Simulation summary

When GaAl2BN4 [Pm] is calculated with DFT-PBEsol, the Hill shear modulus is 126.4 GPa, the Hill Young's modulus EH is 318.6 GPa, the Poisson's ratio νH in the Hill approximation is 0.261, the calculated Vickers hardness (empirical relation) is 19.08 GPa and the polycrystalline longitudinal sound velocity is 9.651 km/s.

When ordered ZnSe₀.₄Te₀.₆ [R3m, rhombohedral] is calculated with PET-OMAD-S+D3(BJ) (machine-learned potential), the Hill shear modulus is 24.65 GPa, the Hill Young's modulus EH is 64.86 GPa, the c11 is 97.22 GPa, the c12 is 41.07 GPa, the c13 is 36.66 GPa and the c33 is 104.9 GPa.

When NbZr3Ti2N6 [P-3m1] is calculated with PET-OMat-S (machine-learned potential), the Hill shear modulus is 129.5 GPa, the Hill Young's modulus EH is 331.9 GPa, the c11 is 407.7 GPa, the c12 is 153.3 GPa, the c13 is 191.0 GPa and the c33 is 393.9 GPa.

When Au₂Rb₄HCl [P2/m, monoclinic] is calculated with PET-OMat-S (machine-learned potential), the Hill shear modulus is 5.72 GPa, the Hill Young's modulus EH is 14.46 GPa, the frequency of the highest optical mode at Γ in the computed cell is 417.4 cm^-1, the Poisson's ratio νH in the Hill approximation is 0.265, the polycrystalline longitudinal sound velocity is 2.086 km/s and the shear sound speed (polycrystalline) is 1.180 km/s.

We ran PET-MAD-S 1.6 (machine-learned potential) on AuSr₂P [R3̄m, rhombohedral] and found that its Hill shear modulus is 20.83 GPa, its Hill Young's modulus EH is 53.27 GPa, its energy per atom referenced to the Fm3̄m structure is 7.44 meV atom⁻¹, its Poisson's ratio νH in the Hill approximation is 0.279, its polycrystalline longitudinal sound velocity is 3.578 km/s and its shear sound speed (polycrystalline) is 1.981 km/s.

We ran PET-MAD-S 1.6 (machine-learned potential) on Ca₂SrRa₃Se₃Te₃ [Cm, monoclinic] and found that its Hill shear modulus is 18.15 GPa, its Hill Young's modulus EH is 46.51 GPa, its frequency of the highest optical mode at Γ in the computed cell is 173.4 cm^-1, its mixing enthalpy with respect to R3m RaSrSeTe and R3m RaCaSeTe is 1.895 meV atom⁻¹, its Poisson's ratio νH in the Hill approximation is 0.281 and its polycrystalline longitudinal sound velocity is 3.298 km/s.

We ran SevenNet-l3i5 (machine-learned potential) on NbHfTa₂C₂ [P1̄, triclinic] and found that its Hill shear modulus is 85.12 GPa, its Hill Young's modulus EH is 225.7 GPa, its frequency of the highest optical mode at Γ in the computed cell is 673.4 cm^-1, its mixing enthalpy with respect to C2/m TaNbC and C2/m TaHfC is -7.984 meV atom⁻¹, its Poisson's ratio νH in the Hill approximation is 0.326 and its polycrystalline longitudinal sound velocity is 5.156 km/s.

When Na2InYIBr5 [P1] is calculated with DFT-PBEsol, the Hill shear modulus is 5.09 GPa, the Hill Young's modulus EH is 13.79 GPa, the Poisson's ratio νH in the Hill approximation is 0.355, the polycrystalline longitudinal sound velocity is 2.430 km/s and the shear sound speed (polycrystalline) is 1.152 km/s.

When Cd₂BeS₂Se [I4̄m2, tetragonal] is calculated with PET-OMAD-S (machine-learned potential), the Hill shear modulus is 18.83 GPa, the Hill Young's modulus EH is 51.55 GPa, the c11 is 98.17 GPa, the c12 is 35.46 GPa, the c13 is 56.80 GPa and the c33 is 98.56 GPa.

When Ga₂CdSe₃Te [P1, triclinic] is calculated with PET-OMat-S (machine-learned potential), the Hill shear modulus is 17.62 GPa, the Hill Young's modulus EH is 44.27 GPa, the Poisson's ratio νH in the Hill approximation is 0.257, the polycrystalline longitudinal sound velocity is 3.255 km/s, the shear sound speed (polycrystalline) is 1.863 km/s and the ΘD (elastic) is 201.0 K.

We ran SevenNet-0 (machine-learned potential) on ordered Ta₀.₂₅Nb₀.₇₅ [P4/nmm, tetragonal] and found that its Hill shear modulus is 7.58 GPa, its Hill Young's modulus EH is 22.42 GPa, its c11 is 215.7 GPa, its c12 is 163.7 GPa, its c13 is 163.6 GPa and its c33 is 217.4 GPa.

When Sn₂RuCo₃Mn₂ [Fmmm, orthorhombic] is calculated with MACE-MPA-0 (machine-learned potential), the Hill shear modulus is 79.58 GPa, the Hill Young's modulus EH is 208.3 GPa, the frequency of the highest optical mode at Γ in the computed cell is 279.3 cm^-1, the mixing enthalpy with respect to P4/mmm MnCo₂Sn and P4/mmm MnRu₂Sn is 32.40 meV atom⁻¹, the Poisson's ratio νH in the Hill approximation is 0.309 and the polycrystalline longitudinal sound velocity is 5.585 km/s.

When ordered ZnS₀.₄Se₀.₂Te₀.₄ [I4̄m2, tetragonal] is calculated with Stillinger-Weber (force field), the Hill shear modulus is 33.14 GPa, the Hill Young's modulus EH is 88.11 GPa, the c11 is 153.8 GPa, the c12 is 56.78 GPa, the c13 is 65.48 GPa and the c33 is 102.5 GPa.

We ran PET-OMAD-S (machine-learned potential) on Au₄HfY [P4/mmm, tetragonal] and found that its Hill shear modulus is 45.53 GPa, its Hill Young's modulus EH is 122.6 GPa, its c11 is 156.6 GPa, its c12 is 128.4 GPa, its c13 is 99.99 GPa and its c33 is 233.7 GPa.

When WScBaNaO₆ [F4̄3m, cubic] is calculated with MACE-MPA-0 (machine-learned potential), the Hill shear modulus is 76.04 GPa, the Hill Young's modulus EH is 193.1 GPa, the c11 is 252.6 GPa, the c12 is 83.09 GPa, the c44 is 70.72 GPa and the Poisson's ratio νH in the Hill approximation is 0.270.

When L10 PtV is calculated with PET-OMAD-S (machine-learned potential), the Hill shear modulus is 155.5 GPa, the Hill Young's modulus EH is 387.5 GPa, the energy per atom referenced to the Pmma structure is 0.000 meV atom⁻¹, the Poisson's ratio νH in the Hill approximation is 0.246, the polycrystalline longitudinal sound velocity is 5.575 km/s and the shear sound speed (polycrystalline) is 3.235 km/s.